Simulation summary

HSE06 run on Cd3HgSeTe3 in P1, S substituting for Te (site 1 of 3), 1 in 12 finished: calculated widest gap near the Fermi level = 0.868 eV, calculated gap between filled and empty levels = 0.868 eV